WVO₄ (space group No. 65), (010) surface plane, 6.9 Å thick by DFT (PBE) → work function 5.22 eV
rock-salt titanium nitride, (001) surface plane, 10.5 Å thick by DFT (PBEsol) → work function 2.95 eV [experimental value: TiN (Fm-3m): work function 3.9 eV (device electrode)]
TiRuO₄ (space group No. 65), (010) surface plane, 13.3 Å thick by DFT-LDA (remark: doubtful) → work function 6.16 eV
CaAg (space group No. 63), (100) surface plane, 8.2 Å thick by PBE+D3(BJ) → work function 2.85 eV
WSi₂ (tungsten disilicide), (101) thin film, roughly 9 angstroms thick by DFT (PBE) → work function 5.06 eV
NiPt (space group No. 166), (10-10) surface plane, 3.8 Å thick by DFT (PBEsol) → work function 5.26 eV
PbSn₃O₄, Sb_{Pb} in a sheet, site fraction 1/4 by revPBE+D3 (remark: doubtful) → work function 1.78 eV
RhCo (space group No. 187), (11-20) surface plane, 4.0 Å thick by revPBE → work function 3.97 eV
hcp scandium (space group No. 194), (0001) surface plane, 5.1 Å thick by rSCAN → work function 3.70 eV [experimental value: Sc (hcp, P63/mmc): work function 3.5 eV]
beta-antimony tetroxide (space group No. 15), (001) surface plane, 11.8 Å thick by PBE+rVV10L → work function 5.32 eV
VMoGe4 (space group P21/m), (010) surface, 5.2 Å film by DFT (PBE) → work function 4.50 eV
NiPS₃ (nickel phosphorus trisulfide) (space group No. 12), 2D sheet, 1 ML by PBE+D3(BJ) (remark: not the ground state) → work function 5.18 eV
Mo (molybdenum), (001) thin film, roughly 8 angstroms thick by DFT-LDA → work function 4.27 eV
ordered NbW₀.₅Mo₁.₅ (space group No. 35), (010) surface plane, 9.0 Å thick by DFT (PBE) → work function 4.53 eV
TiNb₂CN₂ (space group No. 44), (010) surface plane, 6.5 Å thick by DFT (PBEsol) → work function 3.15 eV
rhombohedral bismuth, (11-20) surface plane, 9.2 Å thick by DFT (PBE) → work function 4.03 eV [experimental value: Bi (R-3m): work function 4.4 eV (average over several experimental determinations)]
ScTaGa2As2 (space group F222), (110) surface, 8.8 Å film by DFT (PBEsol) → work function 4.03 eV
WMo₂ (space group No. 164), (10-10) surface plane, 7.7 Å thick by DFT-LDA → work function 4.11 eV
ZnTiSb₂ (space group No. 160), 2D sheet, 3-layer by DFT-LDA (remark: doubtful) → work function 4.70 eV
W₂MoGe₂Si₄ (space group No. 42), (100) surface plane, 6.9 Å thick by DFT (PBEsol) → work function 4.39 eV
CoPtGeSi (space group No. 26), (010) surface plane, 6.0 Å thick by DFT-LDA → work function 4.93 eV
NaHg₂ (space group No. 191), (10-10) surface plane, 4.5 Å thick by r2SCAN meta-GGA → work function 3.33 eV
TiGeSi (space group C2/c), (100) surface, 10.6 Å film by DFT (PBE) → work function 4.22 eV
Al3Co, (111) film, about 11 Å thick by DFT (PBE) → work function 4.25 eV
SrLaI₄, (001) thin film, ca. 9 Å thick, outermost iodine exchanged for selenium by revPBE+D3(BJ) → work function 3.37 eV
L12 AlCu3 (space group Pm-3m), (111) surface, 6.4 Å film by DFT (PBEsol) → work function 4.77 eV
Hf₂Zr₂N₃ (space group No. 160), (11-20) surface plane, 4.8 Å thick by r2SCAN+rVV10 → work function 3.47 eV
AuAg (space group No. 166), (11-20) surface plane, 5.8 Å thick by DFT (PBE) → work function 4.52 eV
fluorite-type PtSn₂ (space group No. 225), (111) surface plane, 7.6 Å thick by DFT (PBEsol) → work function 4.22 eV
HfVSi4 (space group Amm2), (010) surface, 7.1 Å film by WC → work function 4.60 eV
Nb₄SiTe₄ (space group No. 55), 2D sheet, 2-layer by r2SCAN meta-GGA → work function 4.93 eV
rock-salt hafnium nitride (space group No. 225), (001) surface plane, 13.5 Å thick by DFT (PBEsol) → work function 2.31 eV [experimental value: HfN (Fm-3m): work function 3.7 eV]